DFT results

r²SCAN+rVV10 run on antiparallel bilayer of Bi2Se3 sliding from AbCaB CbAcB to AbCaB AcBaC stacking, sites lettered from the bottom, anions in capitals (remark: this method missed its lab check) finished: width of a shear domain wall in the Frenkel–Kontorova model = 3.66 nm
rev-vdW-DF2 run on a parallel bilayer of GaS sliding from AbbA BccB to AbbA CaaC stacking, at -4% biaxial strain, sites lettered from the bottom, anions in capitals (remark: the same calculation in r2SCAN+rVV10 missed its lab check) finished: width of a shear domain wall in the Frenkel–Kontorova model = 4.86 nm